Computed values

- H3BOF4 (P-1, no. 2), at 1.5 gigapascals: rVV10 calculated E_g (direct) 7.761 eV
- Ba3Zn2Sb4 (C2/m, no. 12): r²SCAN (remark: without LO-TO splitting) highest optical phonon frequency at Γ 179 1/cm